## monoclinic AlAsInP in Pm
DFT-PBE results
excess enthalpy over a mechanical mixture of R3m In₂PAs and R3m Al₂PAs: 15.35 meV per atom